- cubic CdS (F-43m), Zn replacing Cd, with the pure elements as reservoirs: rev-vdW-DF2 with HSE06 band edges (remark: not checked against measurements) formation energy for E_F in the middle of the band gap -0.31 eV, energetically most favorable charge state, Fermi level halfway between VBM and CBM 0.00 e
- ζ-Nb₂O₅, Cl replacing O, on the 8f site with 2 Nb neighbours at a mean 1.94 Å, with the pure elements as reservoirs: DFT-HSE06 (remark: not checked against measurements) formation energy for E_F in the middle of the band gap 1.65 eV, energetically most favorable charge state, Fermi level halfway between VBM and CBM 1 e, defect formation energy at the valence band maximum (q = +1) -0.43 eV, defect formation energy at the valence band maximum (q = 0) 3.18 eV
- β-Ga₂O₃ (C2/m), Al replacing Ga, on the 4i site with 4 O neighbours at a mean 1.85 Å, with the pure elements as reservoirs: r2SCAN with HSE06 band edges (remark: not checked against measurements) formation energy for E_F in the middle of the band gap -2.90 eV, energetically most favorable charge state, Fermi level halfway between VBM and CBM 0.00 e
- Si2ON2 (Cmc21), Ti on Si's site, with the pure elements as reservoirs: rev-vdW-DF2 with HSE06 band edges (remark: not checked against measurements) formation energy for E_F in the middle of the band gap 0.12 eV, energetically most favorable charge state, Fermi level halfway between VBM and CBM 0.00 e
- 2H-WS₂, Fe replacing W, with the pure elements as reservoirs: r2SCAN+rVV10 with HSE06 band edges (remark: not checked against measurements) formation energy for E_F in the middle of the band gap 3.25 eV, energetically most favorable charge state, Fermi level halfway between VBM and CBM -1 e
- 3R-MoS2 (R3m), Mg on Mo's site, with the pure elements as reservoirs: DFT-HSE06 (remark: a lower state may be missing; a hybrid suits this metal reservoir poorly; not checked against measurements) formation energy for E_F in the middle of the band gap 3.39 eV, energetically most favorable charge state, Fermi level halfway between VBM and CBM -1 e, defect formation energy at the valence band maximum (q = -1) 4.06 eV, defect formation energy at the valence band maximum (q = -2) 4.78 eV
- anatase TiO₂ (I4₁/amd), Hf replacing Ti, with the pure elements as reservoirs: rev-vdW-DF2 with HSE06 band edges (remark: not checked against measurements) formation energy for E_F in the middle of the band gap -0.79 eV, energetically most favorable charge state, Fermi level halfway between VBM and CBM 0.00 e
- In₄AsP₃ (P-43m), Si replacing P, an ordered alloy, with the pure elements as reservoirs: rev-vdW-DF2 with HSE06 band edges (remark: not checked against measurements) formation energy for E_F in the middle of the band gap 1.53 eV, energetically most favorable charge state, Fermi level halfway between VBM and CBM -1 e
- BiSbTe₃ (P2/m), Zr replacing Bi, an ordered alloy, with the pure elements as reservoirs: rev-vdW-DF2 with HSE06 band edges (remark: an unsure finite-size correction; not checked against measurements) formation energy for E_F in the middle of the band gap -1.55 eV, energetically most favorable charge state, Fermi level halfway between VBM and CBM 1 e
- tetragonal ZrO₂, Li interstitial, with the pure elements as reservoirs: r2SCAN with HSE06 band edges (remark: a lower state may be missing; not checked against measurements) formation energy for E_F in the middle of the band gap -0.92 eV, energetically most favorable charge state, Fermi level halfway between VBM and CBM 1 e
- α-GeSe (Pnma), interstitial O, with the pure elements as reservoirs: r2SCAN+rVV10 with HSE06 band edges (remark: a lower state may be missing; not checked against measurements) formation energy for E_F in the middle of the band gap -1.46 eV, energetically most favorable charge state, Fermi level halfway between VBM and CBM 0.00 e
- zincblende GeSi, Li interstitial, with the pure elements as reservoirs: rev-vdW-DF2 with HSE06 band edges (remark: a lower state may be missing; not checked against measurements) formation energy for E_F in the middle of the band gap 0.12 eV, energetically most favorable charge state, Fermi level halfway between VBM and CBM 1 e